Computed values

compound & symmetry & theory & density of states within about 0.2 eV of the Fermi energy [states/eV per atom] \\
\hline
IrRh$_2$V & Ama2 & vdW-DF-cx & 0.552 \\